Crystal, Space group, Theory, Remark, "Energy of mixing ΔE_mix (reference states: WGe2 and WAl2, both in space group I4/mmm) [meV atom⁻¹]"
W2AlGe3, "Amm2, No. 38", LDA, doubtful: it includes the strain energy of another functional's geometry, -73.56
W2Al3Ge, Amm2, r²SCAN+SOC, doubtful: the cell and its end members may not have kept one structure, -28.55